r²SCAN+U predicts that Ca2VO3 (10-12) (P-3m1) (Ca2VO3-terminated, with Ca2VO3 beneath) has a surface LUMO depth below the bulk conduction band minimum of 1.16 eV and a mean in-plane tensile surface stress of 2.2 N/m.
r2SCAN gives Li2CaGeO4 (001) (I-42m) (terminated by half a layer of Li, with 2 O beneath) a surface LUMO depth below the bulk conduction band minimum of 0.66 eV and a mean in-plane tensile surface stress of 1.1 N/m.
r2SCAN predicts that Th2N2Te (001) (I4/mmm) (terminated by half a layer of Te, with Th beneath) has a surface LUMO depth below the bulk conduction band minimum of 0.32 eV and a mean in-plane tensile surface stress of 0.3 N/m.
r2SCAN gives the (01-12) surface of BiAlF6 (R-3) (ending in F over 2 F) a surface LUMO depth below the bulk conduction band minimum of 0.52 eV and a mean in-plane tensile surface stress of 1.3 N/m.
r2SCAN predicts that Ca2SnO4 (010) (Pbam) (O-terminated, with Ca beneath) has a surface LUMO depth below the bulk conduction band minimum of 0.13 eV and a mean in-plane tensile surface stress of -0.6 N/m.
r2SCAN predicts that Ba4AgAuO6 (110) (Cmcm) (Ag-terminated, with O and 2 Ba beneath) has a surface LUMO depth below the bulk conduction band minimum of 0.34 eV and a mean in-plane tensile surface stress of 1.0 N/m.
r2SCAN gives Ba3NF3 (10-1) (P2_1/m) (F-terminated, with F and Ba beneath) a surface LUMO depth below the bulk conduction band minimum of 0.47 eV and a mean in-plane tensile surface stress of -0.2 N/m.
r2SCAN predicts that CuB4O7 (110) (Cmcm) (BO-terminated, with 3 O beneath) has a surface LUMO depth below the bulk conduction band minimum of 0.39 eV and a mean in-plane tensile surface stress of 1.0 N/m.
r2SCAN gives CaZn3(CO3)4 (01-12) (R32) (O-terminated, with O, ZnC, O and O beneath) a surface LUMO depth below the bulk conduction band minimum of 0.16 eV and a mean in-plane tensile surface stress of 1.0 N/m.
r2SCAN gives Ba3GeO5 (101) (I4/mcm) (terminated by half a layer of O, with O and Ba beneath) a surface LUMO depth below the bulk conduction band minimum of 0.69 eV and a mean in-plane tensile surface stress of 0.3 N/m.
r²SCAN+rVV10 predicts that C6H6CdN10O2S (101) (P-1) (NS-terminated, with N beneath) has a surface LUMO depth below the bulk conduction band minimum of 0.86 eV and a mean in-plane tensile surface stress of 0.2 N/m.
r²SCAN+U predicts that BaSm2CoO5 (011) (Immm) (terminated by half a layer of Ba, with O beneath) (remark: 4f levels left out) has a surface LUMO depth below the bulk conduction band minimum of 0.22 eV and a mean in-plane tensile surface stress of 1.1 N/m.
r2SCAN predicts that CoAuS2 (11-20) (R-3m) (CoAuS2-terminated, with CoAuS2 beneath) has a surface LUMO depth below the bulk conduction band minimum of 0.22 eV and a mean in-plane tensile surface stress of 0.5 N/m.
r²SCAN+rVV10 predicts that SnSO4 (100) (Pnma) (terminated by O (out of SO), with S (out of SO) and 2 O beneath) has a surface LUMO depth below the bulk conduction band minimum of 0.29 eV and a mean in-plane tensile surface stress of -0.3 N/m.
r2SCAN predicts that Ba3P6O6N8 (10-10) (P-3) (P-terminated, with O beneath) has a surface LUMO depth below the bulk conduction band minimum of 1.47 eV and a mean in-plane tensile surface stress of 0.0 N/m.
r²SCAN+U gives the (001) surface of WMo2O6 (P42/mnm) (ending in Mo over 2 O) a surface LUMO depth below the bulk conduction band minimum of 0.28 eV and a mean in-plane tensile surface stress of -0.3 N/m.
r2SCAN gives Zn2Si2AsP3 (001) (C2) (terminated by half a layer of As, with Zn beneath) a surface LUMO depth below the bulk conduction band minimum of 0.36 eV and a mean in-plane tensile surface stress of 2.8 N/m.
r²SCAN+U gives CaVO2 (21-34) (R-3m) (CaVO2-terminated, with CaVO2 beneath) a surface LUMO depth below the bulk conduction band minimum of 1.68 eV and a mean in-plane tensile surface stress of 1.2 N/m.
r²SCAN+U predicts that Mg4MnO5 (101) (C2/m) (Mg4MnO5-terminated, with Mg4MnO5 beneath) has a surface LUMO depth below the bulk conduction band minimum of 0.95 eV and a mean in-plane tensile surface stress of 3.6 N/m.
r2SCAN predicts that the (11-20) surface of delafossite CuAlO2 (R-3m) (ending in CuAlO2 over CuAlO2) has a surface LUMO depth below the bulk conduction band minimum of 0.26 eV and a mean in-plane tensile surface stress of 1.0 N/m.
r2SCAN gives the (0001) surface of BaZrV2O8 (P-3m1) (ending in half a plane of Ba over O) a surface LUMO depth below the bulk conduction band minimum of 0.13 eV and a mean in-plane tensile surface stress of 0.0 N/m.
r2SCAN predicts that K2SrNb6Cl18 (01-12) (R-3) (K-terminated, with 2 Cl beneath) has a surface LUMO depth below the bulk conduction band minimum of 0.11 eV and a mean in-plane tensile surface stress of 0.0 N/m.
r²SCAN+U gives the (001) surface of Ni4Nb2O9 (Pbcn) (ending in half a plane of Ni over O, O, O, Nb, Ni, 3 O, Ni, Nb, O, O, O and 2 Ni) a surface LUMO depth below the bulk conduction band minimum of 1.31 eV and a mean in-plane tensile surface stress of -2.4 N/m.
r2SCAN predicts that the (100) surface of Ag2ZnZr2F14 (C2/m) (ending in AgF3 over Zr) has a surface LUMO depth below the bulk conduction band minimum of 0.33 eV and a mean in-plane tensile surface stress of 0.0 N/m.